According to HSE06, a Sb–Te defect pair (Sb_Si–Te_Si) in silicon (S = 1/2 center, net charge 0, symmetry ~C3v) (remark: the cell is far too small for this state) has a total spin-up minus spin-down population of the Sb atoms of 0.01 electrons, a total spin-up minus spin-down population of the Si atoms of 0.97 electrons and a total spin-up minus spin-down population of the Te atoms of 0.03 electrons.